{"formula": "LiZn2ScSe4 (lithium zinc scandium selenide)", "sg": "I-42m, tetragonal", "xc": "MACE-MPA-0 (machine-learned potential)", "heat of formation [eV atom⁻¹]": -1.05}